Within MACE-MPA-0 (machine-learned potential), Ga2SbAs (Pmn21) (remark: doubtful: a label or description may not fit the structure that was computed) is found to have a configurational energy (Cmmm ordering taken as zero) of 19.04 meV/atom. Within hybrid DFT (HSE06), HfTi<sub>2</sub>Zn<sub>2</sub>Al<sub>2</sub> (C2/m) (remark: doubtful: it includes the strain energy of another functional's geometry) is found to have a configurational energy (Cmmm ordering taken as zero) of -4.049 meV/atom. Within SCAN+rVV10, Na<sub>2</sub>PbI<sub>4</sub> (Imma) (Imma-type order, 46% pairs of dissimilar atoms) (remark: doubtful: it includes the strain energy of another functional's geometry) is found to have a configurational energy (Cmmm ordering taken as zero) of 38.16 meV/atom. Within MACE-MPA-0 (machine-learned potential), Ca<sub>2</sub>SiTe<sub>4</sub> (P2/m) (remark: doubtful: it relaxed to a cell whose proportions differ from the given one's by over 8%) is found to have a configurational energy (Cmmm ordering taken as zero) of 125.6 meV/atom. Within DFT (LDA), ordered ScTe<sub>0.75</sub>Se<sub>0.25</sub> (Cmmm) (Imma-type order, 42% pairs of dissimilar atoms) (remark: doubtful: it includes the strain energy of another functional's geometry) is found to have a configurational energy (Cmmm ordering taken as zero) of 0.027 meV/atom. Y4BSeS2 (Imma) (Imma order with 62% unlike pairs) was studied in HISS (remark: doubtful: it includes the strain energy of another functional's geometry), where its configurational energy (Cmmm ordering taken as zero) equals 120.2 meV/atom. Within vdW-DF3-opt2, ordered Ba<sub>0.25</sub>Ca<sub>0.75</sub>S (Cmmm) (ordered, space group P2/m) (remark: doubtful: it includes the strain energy of another functional's geometry) is found to have a configurational energy (Cmmm ordering taken as zero) of -0.004 meV/atom.